Calculated properties

r²SCAN shifted to the HSE06 gap gives AuP2O6 (space group C2/c, No. 15) a n(589 nm) at 29° from c of 1.62, a n (E ∥ b, λ = 589 nm) of 1.77 and a refractive index at 589 nm for light polarized at 35° to a of 1.82. DFT (r2SCAN) gives Pd5Al (space group P-62m) an unscreened Drude ħω_p of 4.63 eV, a smallest principal value of unscreened ħω_p of 4.27 eV, a Q_LSP (−ε′/ε″) at 633 nm of 0.47, a total solar absorptance of an opaque surface of 33 %, a daylight transmittance of a 10 nm film of 24 % and a hyperbolic bandwidth of 0.00 eV. DFT (r2SCAN) gives BaPt2Sn2 (space group C2/m, No. 12) a real part of the relative permittivity at 633 nm of -5.3 and an imaginary part of the dielectric constant at a wavelength of 633 nm of 15. DFT (r2SCAN) gives LuRu (space group Pm-3m, No. 221) a rigidity modulus of 56.7 GPa, a Young's modulus E of 149 GPa, a Poisson coefficient of 0.32, a volumetric mass density of 12.6 g/cm³, a modulus of hydrostatic compression of 136 GPa and a universal anisotropy index (5G_V/G_R + K_V/K_R − 6) of 0.35. DFT (r2SCAN) gives MnFeAlSi (space group Pmmm, No. 47) an unscreened Drude ħω_p of 3.32 eV, a smallest principal value of unscreened ħω_p of 3.06 eV, a lowest bulk plasmon energy of 19.16 eV, a total solar absorptance of an opaque surface of 46 %, a daylight transmittance of a 10 nm film of 21 % and a hyperbolic bandwidth of 0.00 eV. r²SCAN+rVV10 predicts that La3SbN (space group P4/mbm, No. 127) has a formation energy from the elements of -1.3 eV per atom. hybrid DFT (HSE06) predicts that K3Ca3IO8 (space group R-3m, No. 166) has a calculated E_g (direct) of 2.29 eV, a calculated E_g^SOC of 2.28 eV and a calculated spin-orbit-corrected direct band-gap energy of 2.28 eV. DFT (r2SCAN) gives ZrCu6In6 (space group Immm, No. 71) a formation energy from the elements of -0.1 eV per atom. DFT (r2SCAN) predicts that ScUS3 (space group Cmcm, No. 63) has a mean atoms-in-molecules (AIM) basin volume for Sc of 10.1 Å³, a mean atoms-in-molecules (AIM) basin volume for U of 20.2 Å³ and a mean atoms-in-molecules (AIM) basin volume for S of 25.2 Å³. DFT (r2SCAN) gives LaIrGeN (space group P4/nmm, No. 129) an ε_2^inter(0.5 eV) of 0.22, an ε_2^inter(0.75 eV) of 0.26, an ε_2^inter(1 eV) of 0.21, an ε_2^inter(1.25 eV) of 0.97, an ε_2^inter(1.5 eV) of 5.4 and an ε_2^inter(2 eV) of 5.8. DFT (r2SCAN) predicts that Sm5Ru2 (space group C2/c) has a Sm 5d partial density of states at the Fermi level per eV per Sm atom of 0.80 and a Ru 4d partial density of states at the Fermi level per eV per Ru atom of 0.35. DFT (r2SCAN) gives Ca3Ag3In8 (space group Immm, No. 71) a ρλ figure of merit along the worst transport axis of 32.3 ×10⁻¹⁶ Ω m². DFT (r2SCAN) gives Rb3PO3S (space group R3c) an effective mass of electrons of 0.44 m_0. r²SCAN+rVV10 gives ZrI2Br (space group Cmcm, No. 63) an atomic volume of 36 Å3/atom. DFT (r2SCAN) predicts that Pd5Cu2Bi (space group I4/mmm, No. 139) has a rigidity modulus of 41.9 GPa, a Young's modulus E of 115 GPa, a Poisson coefficient of 0.38, a volumetric mass density of 11.9 g/cm³, a modulus of hydrostatic compression of 155 GPa and a universal anisotropy index (5G_V/G_R + K_V/K_R − 6) of 0.89. r²SCAN+rVV10 gives Cs2NiMnS4 (space group Fddd, No. 70) a maximum sphere-projected spin moment of 2.77 μB.